First-principles data

According to ωB97M-V//r2SCAN+rVV10 with a CCSD(T) cluster correction, the etch step (*Si)SiH3 + H2O(g) → *SiH + SiH3(OH)(g) (H2O breaking the last Si-Si back bond) on Si(111) with every top Si atom bearing a single H (simulation cell with a 1.15 nm² cross-section parallel to the surface) (remark: not checked against measurements) has an adsorption energy before reaction (negative if bound) of -0.13 eV, a ΔEr from isolated reactants to desorbed products of -0.48 eV, a final-state energy before desorption, relative to the separated reactants of -0.70 eV and a ΔE_des of the gaseous product of 0.22 eV.